Simulation summary

## CdGeP₂ in P-4m2, no. 115, same cell size and shape as CdSnP₂
r²SCAN results
optical reflectivity at a wavelength of 589 nm: 27.76 %
refractive index at 589 nm: 3.058
extinction coefficient k at 589 nm: 0.682
refractive index at 193 nm: 1.494
extinction coefficient k at 193 nm: 2.384
measured: unstrained CdGeP2 (chalcopyrite, I-42d): refractive index 3.15 (at 10600 nm)

## Hf₂O₈Pb₂Zr in C2/m, no. 12, at p = 10 GPa
HSE06+BSE results
optical reflectivity at a wavelength of 589 nm: 16.54 %
refractive index at 589 nm: 2.371